First-principles data

crystal; symmetry; system; functional; ΔE_sub [eV]
SnGe; #156; Sb(Ge) (site 1 of 3), 1 in 12; r²SCAN; 0.3